DFT results

r2SCAN meta-GGA gives an In atom (bonded to 5 O; 3.89 Å from the defect) at interstitial H (charge -1; as H on metal; nearest metals Ga at 1.6 Å, Zn at 2.1 Å, Ga at 3.2 Å, Zn at 3.4 Å and In at 3.7 Å) in low-density a-InGaZnO<sub>4</sub> (ρ = 4.75 g/cm³) (remark: such values missed their lab check, which had only other elements; a learned potential made the glass; usually not the lowest form at this charge) a nuclear quadrupole interaction constant C_Q(¹¹⁵In) of 289 MHz and an EFG tensor asymmetry of 0.63.